| Crystal | Symmetry | Functional | Remark | Magnetic moment [μB/atom] |
|---|---|---|---|---|
| TiCrB3 | Cmcm | r²SCAN | - | 0.00 |
| monoclinic Cu<sub>2</sub>PtO<sub>4</sub> | C2/m, no. 12 | r²SCAN+U | - | 0.00 |
| monoclinic CuFeSc<sub>2</sub>O<sub>6</sub> | P2/m, no. 10 | r²SCAN+U | - | 0.00 |
| YHf3N3 | R3m | r²SCAN | - | 0.00 |
| Sc2Bi | P4/nmm | r²SCAN+rVV10 | the magnetic order is undecided | 0.15 |
| Ta15MnC16 | Im-3m, no. 229 | r²SCAN | - | 0.00 |
| monoclinic NiIn<sub>2</sub>GeO<sub>6</sub> | P2<sub>1</sub>/c, no. 14 | r²SCAN+U | - | 0.00 |
| rhombohedral Co<sub>2</sub>Hf<sub>2</sub>NbN<sub>5</sub> | R-3m, no. 166 | r²SCAN | - | 0.00 |
| trigonal Bi<sub>4</sub>OTe<sub>3</sub>IF<sub>3</sub> | P3m1, no. 156 | r²SCAN+rVV10 | - | 0.00 |
| trigonal Ba<sub>2</sub>Sr<sub>3</sub>O<sub>5</sub> | P-3m1, no. 164 | r²SCAN | - | 0.00 |
| orthorhombic CaNiIn<sub>2</sub>O<sub>5</sub> | Cmcm, no. 63 | r²SCAN+U | - | 0.00 |
| monoclinic CoPdZrO<sub>6</sub> | P2<sub>1</sub>/c, no. 14 | r²SCAN+U | - | 0.00 |
| trigonal Fe<sub>6</sub>C | P-3m1, no. 164 | r²SCAN | - | 2.21 |
| CoPd3Cu4 | Im-3m | r²SCAN | the magnetic order is undecided | 0.00 |
| BPO4 | F-43m | HSE06 | - | 0.00 |
| Ag2CrV3S8 | R3m | r²SCAN+rVV10 | - | 0.50 |